Formula, Case, Method, Remark, Result
α-cristobalite SiO2(101) with 4.9 single silanols per nm², "etch step (*O)3Si(OCH3) + HCl(g) → (*O)3SiCl + CH3OH(g) (HCl replacing OCH3), 1.63 nm² cell", HSE06-D3(BJ)//r2SCAN+rVV10, -, "calculated gap of the thin slab with its surface states (before the step) 7.31 eV; highest occupied level of the slab (before the step, relative to vacuum) -8.57 eV; lowest unoccupied level of the slab (before the step, relative to vacuum) -1.26 eV; calculated gap of the thin slab with its surface states (after the step, with any gaseous product gone) 7.71 eV; highest occupied level of the slab (after the step, with any gaseous product gone, relative to vacuum) -9.14 eV; lowest unoccupied level of the slab (after the step, with any gaseous product gone, relative to vacuum) -1.43 eV"
fully CH3-capped Si(111) (1:1 ratio of CH3 to top-layer Si), "etch step (*Si)3Si(CH3) + HF(g) + HF(g) → (*Si)2SiF(CH3) + *SiH + HF(g) (HF breaking the Si-Si back bond, with a second HF as the proton's relay), computational cell spanning 1.15 nm² in the surface plane", HSE06-D3(BJ)//r2SCAN+rVV10, "its k-points omit Γ, so the gap may be too wide", "calculated gap of the thin slab with its surface states (before the step) 1.81 eV; highest occupied level of the slab (before the step, relative to vacuum) -4.37 eV; lowest unoccupied level of the slab (before the step, relative to vacuum) -2.56 eV; calculated gap of the thin slab with its surface states (after the step, with any gaseous product gone) 1.88 eV; highest occupied level of the slab (after the step, with any gaseous product gone, relative to vacuum) -4.52 eV; lowest unoccupied level of the slab (after the step, with any gaseous product gone, relative to vacuum) -2.63 eV"
"OH/NH-terminated β-Si3N4(0001) (6.0 OH/nm², 6.0 NH/nm²)", "etch step (*N)SiF3 + HF(g) → *NH + SiF4(g) (HF breaking the last Si-N back bond; once the site has reacted with 2 HF), computational cell spanning 1.50 nm² in the surface plane", r2SCAN+rVV10, "one edge is a state of the slab's back; the reference surface relaxed to a lower form; the surface is metastable, as it has a lower form", "calculated gap of the thin slab with its surface states (before the step) 4.61 eV; calculated gap of the thin slab with its surface states (after the step, with any gaseous product gone) 4.64 eV"
"AlN(0001), with three F for every four top Al atoms", "etch step *AlF + *N + HF(g) + H2O(g) → *AlF-F + *N-H + H2O(g) (HF splitting its H-F bond over AlF and N, with H2O as the proton's relay), initial N–Al bond lengths of 1.91, 1.93, 1.94 and 1.95 Å for one N at the site, 1.00 nm² cell", r2SCAN+rVV10, one edge is a state of the slab's back; the polar slab has an unscreened field, calculated gap of the thin slab with its surface states (before the step) 3.47 eV
dimerized Si0.5Ge0.5(100)-(2×1) with all dimer atoms singly capped by hydrogen, "etch step (*GeH)(*Si)2SiH + H2O(g) → (*GeH)(*Si)SiH(OH) + *SiH (H2O breaking the Si-Si back bond), Si site with initial bond lengths Si–H 1.49 Å, Si–Si 2.35 and 2.36 Å, Si–Ge 2.46 Å, cleavage of the 2.36 Å bond, 1.22 nm² surface cell", HSE06-D3(BJ)//r2SCAN+rVV10, "its k-points omit Γ, so the gap may be too wide; one random arrangement of the alloy", "calculated gap of the thin slab with its surface states (before the step) 2.07 eV; highest occupied level of the slab (before the step, relative to vacuum) -5.27 eV; lowest unoccupied level of the slab (before the step, relative to vacuum) -3.20 eV; calculated gap of the thin slab with its surface states (at the transition state) 1.94 eV; calculated gap of the thin slab with its surface states (with the products adsorbed) 2.15 eV"